Simulation summary

- orthorhombic Pca2_1 Hf<sub>0.5</sub>Zr<sub>0.5</sub>O<sub>2</sub> with Al and Si on 6.25% and 3.12% of the cation sites and compensating V_O on 1.56% of the O sites, stress-free, one quasi-random Zr15Hf14Al2SiO63 cell: r²SCAN+rVV10 (remark: the polar phase is strongly distorted) one third of the trace of the static dielectric tensor at fixed strain 28.2, static dielectric constant along the long a axis at fixed strain 19.6, clamped static relative permittivity along b 27.4, static dielectric constant along the polar c axis at fixed strain 37.5
- polar orthorhombic (Pca21) Hf0.5Zr0.5O2 with Dy on 12.5% of the cation sites and compensating vacancies on 3.12% of the O sites, stress-free, one quasi-random Hf14Zr14Dy4O62 cell: r²SCAN+rVV10 one third of the trace of the static dielectric tensor at fixed strain 24.1, static dielectric constant along the long a axis at fixed strain 20.5, clamped static relative permittivity along b 24.1, static dielectric constant along the polar c axis at fixed strain 27.8
- tetragonal (P42/nmc) HfO2 with Sc on 12.5% of the cation sites and Nb on 12.5% of the cation sites, stress-free, one quasi-random Hf24Sc4Nb4O64 cell: DFT-PBEsol (remark: the same calculation in r2SCAN+rVV10 missed its lab check; the tetragonal cell is distorted, and is tetragonal only on average) one third of the trace of the static dielectric tensor at fixed strain 44.8, lowest principal low-frequency permittivity at constant strain, electronic plus ionic 19.9, intermediate principal low-frequency dielectric constant at constant strain, ionic plus electronic 45.1, largest principal static dielectric constant at fixed strain 69.4
- monoclinic HfO<sub>2</sub> of space group P21/c with a cation-site Zr fraction of 50%, dopants filling adjacent cation planes in sequence normal to the polar phase's b axis, stress-free, Hf16Zr16O64 cell: hybrid DFT (HSE06) one third of the trace of the static dielectric tensor at fixed strain 18.1, lowest principal low-frequency permittivity at constant strain, electronic plus ionic 15.2, intermediate principal low-frequency dielectric constant at constant strain, ionic plus electronic 18.6, largest principal static dielectric constant at fixed strain 20.4
- Sr-doped rock-salt MgO (8 Sr replacing Mg in 16 formula units), one quasi-random cell, stress-free, space group P1, pseudocubic axes a ≤ b ≤ c, single domain at 0 K and fixed strain: r²SCAN+rVV10 with PBEsol's Born charges and ε∞ (remark: this method missed its lab check; r2SCAN+rVV10 misses the rise in permittivity seen in real (Be,Mg)O films) average static permittivity ⟨ε<sub>s</sub>⟩ 13.6, static dielectric tensor component ε<sub>aa</sub> 12.7, static dielectric constant along b 14.8, static permittivity ε<sub>c</sub> 13.1
- monoclinic P21/c Hf<sub>0.5</sub>Zr<sub>0.5</sub>O<sub>2</sub> with 6.25% cation-site Ga doping and 1.56% of O sites vacant for charge compensation, clamped to the polar phase's (001) plane at -1% biaxial strain, in its own lowest orientation, one quasi-random Hf15Zr15Ga2O63 cell: DFT-PBEsol (remark: not checked against measurements) one third of the trace of the static dielectric tensor at fixed strain 19.1, out-of-plane static permittivity at fixed strain, long axis along the film normal and twofold axis in plane 16.5, average ion-clamped dielectric constant ε<sub>∞</sub> 5.10, lowest principal low-frequency permittivity at constant strain, electronic plus ionic 16.0, intermediate principal low-frequency dielectric constant at constant strain, ionic plus electronic 20.3, largest principal static dielectric constant at fixed strain 20.9
- monoclinic (P21/c) ZrO2 with Se on 6.25% of the anion sites, stress-free, Zr32O60Se4 cell: r²SCAN+rVV10 one third of the trace of the static dielectric tensor at fixed strain 23.4, lowest principal low-frequency permittivity at constant strain, electronic plus ionic 19.0, intermediate principal low-frequency dielectric constant at constant strain, ionic plus electronic 25.1, largest principal static dielectric constant at fixed strain 26.0
- (100)-oriented TiO<sub>2</sub>/SiO<sub>2</sub> superlattice in the rutile structure, 7 and 1 cation planes in turn, stress-free, space group P2/m, the ideal rutile cell's axes, single domain at 0 K and fixed strain: DFT-PBEsol (remark: the same calculation in r2SCAN+rVV10 missed its lab check; undoped rutile TiO2 comes out much too soft) average static permittivity ⟨ε<sub>s</sub>⟩ 174, out-of-plane static dielectric constant 84.2, static dielectric tensor component ε<sub>aa</sub> 84.3, static dielectric constant along b 102, static permittivity ε<sub>c</sub> 336
- TiO<sub>2</sub>:La (rutile, 2 La_Ti + 1 V_O in 8 f.u.), lowest arrangement found, (001) film at +2% biaxial strain, space group P1, the ideal rutile cell's axes a ≤ b, single domain at 0 K and fixed strain: r²SCAN+rVV10 with PBEsol's Born charges and ε∞ (remark: this method missed its lab check; the rutile cell is partly reconstructed; undoped rutile TiO2 comes out much too soft) average static permittivity ⟨ε<sub>s</sub>⟩ 29.5, static relative permittivity along the film normal 29.3, static dielectric tensor component ε<sub>aa</sub> 28.9, static dielectric constant along b 30.1, static permittivity ε<sub>c</sub> 29.5
- Al/Ta co-substituted anatase TiO<sub>2</sub> with 4 Al and 4 Ta on the Ti sublattice per 8 f.u., lowest arrangement found, stress-free, space group P2/c, the ideal anatase cell's axes a ≤ b, single domain at 0 K and fixed strain: DFT (LDA) (remark: the same calculation in r2SCAN+rVV10 missed its lab check) average static permittivity ⟨ε<sub>s</sub>⟩ 13.1, static dielectric tensor component ε<sub>aa</sub> 12.4, static dielectric constant along b 12.4, static permittivity ε<sub>c</sub> 14.4
- polar orthorhombic (Pca21) ZrO2 with Pb on 6.25% of the cation sites and compensating vacancies on 3.12% of the O sites, stress-free, one quasi-random Zr30Pb2O62 cell: r²SCAN+rVV10 one third of the trace of the static dielectric tensor at fixed strain 26.0, static dielectric constant along the long a axis at fixed strain 23.0, clamped static relative permittivity along b 26.4, static dielectric constant along the polar c axis at fixed strain 28.7
- perovskite-type SrTiO<sub>3</sub> in which calcium replaces 4 of the strontium atoms in 8 formula units, one quasi-random cell, (001) film at +3% biaxial strain, space group Pm, pseudocubic axes a ≤ b, single domain at 0 K and fixed strain: DFT-PBEsol (remark: the same calculation in r2SCAN+rVV10 missed its lab check; the perovskite cell's tilts and polarity may come from its cation order; for one orientation of the dopants; the cell is polar, so this may be a frozen ferroelectric's response; omits the quantum motion that keeps real SrTiO3 non-polar) average static permittivity ⟨ε<sub>s</sub>⟩ 41.3, static relative permittivity along the film normal 47.1, static dielectric tensor component ε<sub>aa</sub> 29.3, static dielectric constant along b 47.5, static permittivity ε<sub>c</sub> 47.1
- Ge-doped monoclinic ZrO<sub>2</sub> (P21/c) with 6.25% of cation sites doped and uncompensated O vacancies on 1.56% of O sites, stress-free, one quasi-random Zr30Ge2O63 cell: DFT (LDA) (remark: not checked against measurements) one third of the trace of the static dielectric tensor at fixed strain 19.4, average ion-clamped dielectric constant ε<sub>∞</sub> 5.34, lowest principal low-frequency permittivity at constant strain, electronic plus ionic 16.4, intermediate principal low-frequency dielectric constant at constant strain, ionic plus electronic 19.9, largest principal static dielectric constant at fixed strain 21.9
- t-phase ZrO<sub>2</sub> (P42/nmc) with 3.12% Mn (cation-site basis) and 1.56% compensating O vacancies (O-site basis), stress-free, one quasi-random Zr31MnO63 cell: hybrid DFT (HSE06) (remark: the same calculation in r2SCAN+rVV10 missed its lab check) one third of the trace of the static dielectric tensor at fixed strain 51.7, lowest principal low-frequency permittivity at constant strain, electronic plus ionic 19.3, intermediate principal low-frequency dielectric constant at constant strain, ionic plus electronic 67.4, largest principal static dielectric constant at fixed strain 68.2
- polar orthorhombic (Pca21) HfO<sub>2</sub> with Sc on 6.25% of the cation sites and compensating vacancies on 1.56% of the O sites, (111) film at +1% biaxial strain, one quasi-random Hf30Sc2O63 cell: DFT-PBEsol (remark: not checked against measurements) one third of the trace of the static dielectric tensor at fixed strain 23.3, film k value (static, out-of-plane, fixed strain) 22.2, average ion-clamped dielectric constant ε<sub>∞</sub> 5.09, static dielectric constant along the long a axis at fixed strain 20.5, clamped static relative permittivity along b 25.1, static dielectric constant along the polar c axis at fixed strain 24.3
- monoclinic (P21/c) HfO<sub>2</sub> where Al and Ti occupy 12.5% and 6.25% of the cation sites and compensating vacancies occupy 3.12% of the O sites, stress-free, one quasi-random Hf26Al4Ti2O62 cell: DFT (r2SCAN) one third of the trace of the static dielectric tensor at fixed strain 18.0, lowest principal low-frequency permittivity at constant strain, electronic plus ionic 15.5, intermediate principal low-frequency dielectric constant at constant strain, ionic plus electronic 18.3, largest principal static dielectric constant at fixed strain 20.1
- tetragonal (P42/nmc) Hf0.5Zr0.5O2 with N on 3.12% of the anion sites and compensating vacancies on 1.56% of the O sites, stress-free, one quasi-random Hf16Zr16O61N2 cell: DFT (r2SCAN) (remark: the same calculation in r2SCAN+rVV10 missed its lab check) one third of the trace of the static dielectric tensor at fixed strain 65.9, lowest principal low-frequency permittivity at constant strain, electronic plus ionic 19.8, intermediate principal low-frequency dielectric constant at constant strain, ionic plus electronic 57.0, largest principal static dielectric constant at fixed strain 121.0
- polar orthorhombic (Pca21) Hf<sub>0.5</sub>Zr<sub>0.5</sub>O<sub>2</sub> with Gd on 6.25% of the cation sites and compensating vacancies on 1.56% of the O sites, (111) film at +1% biaxial strain, one quasi-random Hf15Zr15Gd2O63 cell: r²SCAN+rVV10 (remark: not checked against measurements) one third of the trace of the static dielectric tensor at fixed strain 24.3, film k value (static, out-of-plane, fixed strain) 23.4, average ion-clamped dielectric constant ε<sub>∞</sub> 4.83, static dielectric constant along the long a axis at fixed strain 20.7, clamped static relative permittivity along b 25.6, static dielectric constant along the polar c axis at fixed strain 26.7
- t-Hf<sub>0.25</sub>Zr<sub>0.75</sub>O<sub>2</sub> (space group P42/nmc) with uncompensated vacancies on 1.56% of the O sublattice, stress-free, one quasi-random Zr24Hf8O63 cell: r²SCAN+rVV10 (remark: this method missed its lab check) one third of the trace of the static dielectric tensor at fixed strain 53.7, lowest principal low-frequency permittivity at constant strain, electronic plus ionic 18.1, intermediate principal low-frequency dielectric constant at constant strain, ionic plus electronic 69.0, largest principal static dielectric constant at fixed strain 74.0
- rutile-phase TiO<sub>2</sub> with 1 substitutional Sn on the Ti sublattice per 8-formula-unit supercell, (110) film at 0% biaxial strain, space group C2/m, the ideal rutile cell's axes a ≤ b, single domain at 0 K and fixed strain: r²SCAN+rVV10 with PBEsol's Born charges and ε∞ (remark: this method missed its lab check; undoped rutile TiO2 comes out much too soft) average static permittivity ⟨ε<sub>s</sub>⟩ 260, static relative permittivity along the film normal 224, static dielectric tensor component ε<sub>aa</sub> 282, static dielectric constant along b 282, static permittivity ε<sub>c</sub> 215
- monoclinic P21/c HfO<sub>2</sub> with 12.5% cation-site Gd doping and 3.12% of O sites vacant for charge compensation, clamped to the polar phase's (001) plane at 0% biaxial strain, in its own lowest orientation, one quasi-random Hf28Gd4O62 cell: DFT-PBEsol (remark: not checked against measurements) one third of the trace of the static dielectric tensor at fixed strain 18.2, out-of-plane static permittivity at fixed strain, long axis along the film normal and twofold axis in plane 15.8, average ion-clamped dielectric constant ε<sub>∞</sub> 4.86, lowest principal low-frequency permittivity at constant strain, electronic plus ionic 15.6, intermediate principal low-frequency dielectric constant at constant strain, ionic plus electronic 19.1, largest principal static dielectric constant at fixed strain 19.8
- ZrO<sub>2</sub>:Y,F (P21/c monoclinic) with 12.5% cation-site Y and 6.25% anion-site F, stress-free, one quasi-random Zr28Y4O60F4 cell: r²SCAN+rVV10 one third of the trace of the static dielectric tensor at fixed strain 18.6, lowest principal low-frequency permittivity at constant strain, electronic plus ionic 15.9, intermediate principal low-frequency dielectric constant at constant strain, ionic plus electronic 19.6, largest principal static dielectric constant at fixed strain 20.3
- (In, Cl) co-doped anatase TiO<sub>2</sub> (1 In_Ti + 1 Cl_O in 8 f.u.), lowest arrangement found, stress-free, space group Cm, the ideal anatase cell's axes a ≤ b, single domain at 0 K and fixed strain: DFT-PBEsol (remark: the same calculation in r2SCAN+rVV10 missed its lab check; functionals give different forms of the anatase cell; a very soft mode makes the permittivity uncertain along one axis; functionals disagree on how polar it is; its symmetry isn't settled) average static permittivity ⟨ε<sub>s</sub>⟩ 23.8, static dielectric tensor component ε<sub>aa</sub> 35.4, static dielectric constant along b 16.7, static permittivity ε<sub>c</sub> 19.2
- perovskite BaTiO3 with 2 Hf for Ti in 8 formula units, one quasi-random cell, stress-free, space group Cm, pseudocubic axes a ≤ b ≤ c, single domain at 0 K and fixed strain: DFT-PBEsol (remark: the same calculation in r2SCAN+rVV10 missed its lab check; the cell is polar, so this may be a frozen ferroelectric's response) average static permittivity ⟨ε<sub>s</sub>⟩ 42.7, static dielectric tensor component ε<sub>aa</sub> 49.9, static dielectric constant along b 49.9, static permittivity ε<sub>c</sub> 28.2